Computed values

monoclinic ZrGe<sub>2</sub>Si<sub>3</sub>N<sub>8</sub> (space group C2/m) by LDA (remark: doubtful: it includes the strain energy of another functional's geometry) => ΔH<sub>mix</sub> relative to Ge<sub>3</sub>Si<sub>3</sub>N<sub>8</sub> (R-3m) and Zr<sub>3</sub>Si<sub>3</sub>N<sub>8</sub> (R-3m) 71.17 meV per atom
monoclinic ordered ZrGe<sub>0.5</sub>Si<sub>1.5</sub>N<sub>4</sub> (space group C2/m) by PBE (remark: doubtful: the cell and its end members may not have kept one structure) => ΔH<sub>mix</sub> relative to Ge<sub>3</sub>Si<sub>3</sub>N<sub>8</sub> (R-3m) and Zr<sub>3</sub>Si<sub>3</sub>N<sub>8</sub> (R-3m) 62.54 meV per atom